First-principles data

We ran DFT-HSE06 on C5H6ClN3 (space group P21/c) and found that its computed band gap is 4.22 eV.